First-principles data

compound, symmetry, system, functional, result
Nb2WB2, P4/mbm, interstitial O, GGA-PBEsol, binding energy of one added O atom 0.54 eV; volume that one added O atom takes up 6.9 Å³; change of the cell's net moment with one O atom added 0.00 μB
Ti7AlN8, "Fm-3m, #225", -, r2SCAN meta-GGA, volume 9.3 Å³ per atom
Sc2LiTe4, "R-3m, #166", -, r²SCAN+rVV10, exfoliation energy 22.4 meV/Å²; exfoliation energy without the dispersion term 7.6 meV/Å²
AgNb3, "P4/nmm, #129", (001) surface, r2SCAN meta-GGA, surface energy 1.40 J/m²